DFT results

## α-quartz SiO2(10-10) with 7.6 vicinal silanols per nm², etch step (*O)3SiF + H2O(g) → (*O)2SiF(OH) + *OH (H2O breaking the Si-O back bond), simulation box with 1.31 nm² in-plane area
HSE06-D3(BJ)//r²SCAN+rVV10 with a ωB97M-V cluster correction results
remark: r2SCAN+rVV10 missed its lab check on barriers
intrinsic activation barrier (referenced to the adsorbed reactants): 1.71 eV
transition state energy ETS referenced to the free reactants: 0.95 eV
reverse barrier height: 1.16 eV